| Compound | System | Method | Remark | Result |
|---|---|---|---|---|
| amorphous Ga-Zn oxide (Ga:Zn = 1:2) | Zn atom (bonded to 4 O at 1.92 to 2.06 Å), defect-free, quenched sample 6 | HSE06 on r²SCAN geometries | such values missed their lab check; a learned potential made the glass | ⁶⁷Zn quadrupole coupling C_Q (eQV_zz/h) 19.0 MHz |
| amorphous phase of In-Ga-Zn-O with 2:1:1 cation stoichiometry | Zn atom (bonded to 3 O; to 4 O without the defect; 2.45 Å from the defect) at an O vacancy with one H 2.6 Å away (charge -1; as H on metal; the missing O was bonded to 2 In and 2 Zn; the metals nearest to the vacant site are Zn at 1.6 Å, In at 1.9 Å, In at 2.1 Å, Zn at 2.5 Å and Zn at 3.5 Å) | DFT (r2SCAN) | such values missed their lab check; a learned potential made the glass; metals trap two of the electrons, and in HSE06 such forms are almost never as stable as charge +1 | ⁶⁷Zn quadrupole coupling C_Q (eQV_zz/h) 54.7 MHz; quadrupole asymmetry parameter η 0.20 |
| amorphous Ga-Zn oxide (Ga:Zn = 1:5) | Zn atom (bonded to 4 O; 3.09 Å from the defect) at interstitial H (charge -1; as a hydroxyl; nearest metals Zn at 2.3 Å, Zn at 2.4 Å, Zn at 2.6 Å, Ga at 2.6 Å and Zn at 2.6 Å) | LAK on r²SCAN geometries | such values missed their lab check; a learned potential made the glass; metals trap two of the electrons, and in HSE06 such forms are almost never as stable as charge +1; includes a lasting rearrangement of the glass; the sign means little, as η is near 1 | ⁶⁷Zn quadrupole coupling C_Q (eQV_zz/h) 13.2 MHz |
| amorphous In-Zn oxide (In:Zn = 1:3) | Zn atom (bonded to 4 O; 2.97 Å from the defect) at an O vacancy holding one H (charge -1; as H on metal; the missing O was bonded to 2 In and 2 Zn; nearest metals Zn at 2.1 Å, In at 2.2 Å, In at 2.3 Å, Zn at 2.8 Å and Zn at 3.0 Å) | LAK on r²SCAN geometries | such values missed their lab check; a learned potential made the glass; it may ionize in a larger cell; metals trap two of the electrons, and in HSE06 such forms are almost never as stable as charge +1 | ⁶⁷Zn quadrupole coupling C_Q (eQV_zz/h) -19.9 MHz |
| amorphous In-Ga-Zn oxide (In:Ga:Zn = 4:1:1) | Zn atom (bonded to 4 O; 2.28 Å from the defect) at interstitial H (charge -1; as a hydroxyl; nearest metals Zn at 2.3 Å, In at 2.6 Å, In at 2.6 Å, Zn at 2.9 Å and In at 3.0 Å) | LAK on r²SCAN geometries | such values missed their lab check; a learned potential made the glass; it may ionize in a larger cell; metals trap two of the electrons, and in HSE06 such forms are almost never as stable as charge +1; the sign means little, as η is near 1 | ⁶⁷Zn quadrupole coupling C_Q (eQV_zz/h) 21.0 MHz |
| amorphous phase of In-Ga-Zn-O with 1:4:1 cation stoichiometry | Zn atom (bonded to 5 O; 3.55 Å from the defect) at interstitial H (charge +1; as a hydroxyl; nearest metals Ga at 2.3 Å, Zn at 2.4 Å, Zn at 2.4 Å, Ga at 2.7 Å and Ga at 3.0 Å) | HSE06 on r²SCAN geometries | such values missed their lab check; a learned potential made the glass; the sign means little, as η is near 1 | ⁶⁷Zn quadrupole coupling C_Q (eQV_zz/h) -27.9 MHz |
| amorphous phase of In-Ga-Zn-O with 1:1:4 cation stoichiometry | Zn atom (bonded to 3 O and 1 H; to 4 O without the defect; 1.66 Å from the defect) at an O vacancy holding one H (charge +1; as H on metal; the missing O was bonded to 1 In and 2 Zn; nearest metals Zn at 1.7 Å, Zn at 1.7 Å, Zn at 2.8 Å, In at 3.0 Å and In at 3.3 Å) | HSE06 on r²SCAN geometries | such values missed their lab check; a learned potential made the glass; includes a lasting rearrangement of the glass; the sign means little, as η is near 1 | ⁶⁷Zn quadrupole coupling C_Q (eQV_zz/h) -12.5 MHz |
| amorphous In-Zn oxide (In:Zn = 1:5) | Zn atom (bonded to 4 O; 3.99 Å from the defect) at interstitial H (charge -1; as a hydroxyl; nearest metals Zn at 2.2 Å, Zn at 2.3 Å, Zn at 2.4 Å, Zn at 2.4 Å and Zn at 2.5 Å) | LAK on r²SCAN geometries | such values missed their lab check; a learned potential made the glass; metals trap two of the electrons, and in HSE06 such forms are almost never as stable as charge +1; includes a lasting rearrangement of the glass | ⁶⁷Zn quadrupole coupling C_Q (eQV_zz/h) 29.7 MHz |
| amorphous phase of In-Ga-Zn-O with 2:1:3 cation stoichiometry | Zn atom (bonded to 4 O; 3.86 Å from the defect) at an O vacancy (charge 0; the missing O was bonded to 2 In, 1 Ga and 1 Zn; nearest metals In at 2.3 Å, In at 2.4 Å, Zn at 2.5 Å, Ga at 3.0 Å and Zn at 3.2 Å) | HSE06 on r²SCAN geometries | such values missed their lab check; a learned potential made the glass | ⁶⁷Zn quadrupole coupling C_Q (eQV_zz/h) -25.8 MHz |
| amorphous In-Zn oxide (In:Zn = 1:2) | Zn atom (bonded to 4 O; 3.07 Å from the defect) at interstitial H (charge -1; as a hydroxyl; nearest metals Zn at 2.2 Å, In at 2.5 Å, Zn at 2.5 Å, Zn at 2.6 Å and Zn at 2.7 Å) | HSE06 on r²SCAN geometries | such values missed their lab check; a learned potential made the glass; it may ionize in a larger cell; metals trap two of the electrons, and in HSE06 such forms are almost never as stable as charge +1; includes a lasting rearrangement of the glass | ⁶⁷Zn quadrupole coupling C_Q (eQV_zz/h) -16.6 MHz |
| amorphous phase of In-Ga-Zn-O with 1:3:6 cation stoichiometry | Zn atom (bonded to 4 O; 3.84 Å from the defect) at an O vacancy (charge +2; the missing O was bonded to 1 Ga and 2 Zn; nearest metals Zn at 2.3 Å, Zn at 2.4 Å, Zn at 2.9 Å, Ga at 3.0 Å and Ga at 3.1 Å) | LAK on r²SCAN geometries | such values missed their lab check; a learned potential made the glass; includes a lasting rearrangement of the glass | ⁶⁷Zn quadrupole coupling C_Q (eQV_zz/h) 30.6 MHz |
| a-Ga-Zn-O (cation ratio Ga:Zn = 1:1) | Zn atom (neighbours O at 1.95, 1.95 and 2.04 Å; H at 1.59 Å; nearest metal Zn at 2.98 Å; 1.59 Å from the defect) at interstitial H (charge -1; as H on metal; nearest metals Zn at 1.6 Å, Ga at 2.1 Å, Ga at 2.4 Å, Zn at 3.0 Å and Zn at 3.1 Å) | DFT (r2SCAN) | such values missed their lab check; a learned potential made the glass; usually not the lowest form at this charge | ⁶⁷Zn quadrupole coupling C_Q (eQV_zz/h) -16.8 MHz; quadrupole asymmetry parameter η 0.35 |
| amorphous In-Zn oxide (In:Zn = 2:1) | Zn atom (with a share of the trapped electrons; neighbours O at 1.96, 1.98 and 2.07 Å; nearest metal In at 2.62 Å; 3.88 Å from the defect) at interstitial H (charge -1; as a hydroxyl; nearest metals Zn at 2.5 Å, In at 2.6 Å, In at 2.6 Å, Zn at 2.7 Å and In at 2.9 Å) | HSE06 on r²SCAN geometries | such values missed their lab check; a learned potential made the glass; it may ionize in a larger cell; metals trap two of the electrons, and in HSE06 such forms are almost never as stable as charge +1; includes a lasting rearrangement of the glass; the sign means little, as η is near 1 | ⁶⁷Zn quadrupole coupling C_Q (eQV_zz/h) 15.7 MHz; quadrupole asymmetry parameter η 0.99 |
| amorphous phase of In-Ga-Zn-O with 5:1:6 cation stoichiometry | Zn atom (bonded to 4 O; to 5 O without the defect; 3.89 Å from the defect) at interstitial H (charge -1; as a hydroxyl; nearest metals In at 2.6 Å, In at 2.6 Å, In at 2.6 Å, Ga at 2.7 Å and Zn at 2.9 Å) | LAK on r²SCAN geometries | such values missed their lab check; a learned potential made the glass; it may ionize in a larger cell; metals trap two of the electrons, and in HSE06 such forms are almost never as stable as charge +1; includes a lasting rearrangement of the glass; the sign means little, as η is near 1 | ⁶⁷Zn quadrupole coupling C_Q (eQV_zz/h) -15.7 MHz |
| a-In-Zn-O (cation ratio In:Zn = 5:1) | Zn atom (bonded to 4 O; 3.99 Å from the defect) at an O vacancy with one H 3.7 Å away (charge -1; as H on metal; the missing O was bonded to 3 In; the metals nearest to the vacant site are In at 1.9 Å, In at 2.0 Å, In at 2.4 Å, In at 2.7 Å and Zn at 4.0 Å) | DFT (r2SCAN) | such values missed their lab check; a learned potential made the glass; the structure isn't a minimum in HSE06; it may ionize in a larger cell; metals trap two of the electrons, and in HSE06 such forms are almost never as stable as charge +1 | ⁶⁷Zn quadrupole coupling C_Q (eQV_zz/h) -18.6 MHz; quadrupole asymmetry parameter η 0.47 |
| amorphous phase of In-Ga-Zn-O with 2:1:2 cation stoichiometry | Zn atom (bonded to 4 O at 1.86 to 2.02 Å), melt-quench model no. 7, without defects | DFT (r2SCAN) | such values missed their lab check; a learned potential made the glass | ⁶⁷Zn quadrupole coupling C_Q (eQV_zz/h) 29.7 MHz; quadrupole asymmetry parameter η 0.18 |